Calculated properties

MgTl2SeSTe2 (space group P1) was studied in r2SCAN meta-GGA, where its lowest optical phonon frequency at Γ (imaginary shown as negative) equals 42.10 1/cm.

Within DFT-LDA, delafossite CuGaO<sub>2</sub> (+1.6% uniaxial strain along [0001]) is found to have a lowest optical phonon frequency at Γ (imaginary shown as negative) of 135.4 1/cm, an average high-frequency dielectric constant of 6.052, a long-wavelength refractive index n<sub>∞</sub> averaged over polarisation directions of 2.460 and a Δn (n<sub>e</sub> − n<sub>o</sub>) of -0.299.

TiNi<sub>4</sub>Pt (space group No. 216) was studied in DFT (PBEsol), where its lowest optical phonon frequency at Γ (imaginary shown as negative) equals 100.2 1/cm.

Within HSE06 hybrid DFT, MgCd3O4 (space group P-43m) (-1.5% uniaxial strain along [110]) is found to have a lowest optical phonon frequency at Γ (imaginary shown as negative) of 85.15 1/cm.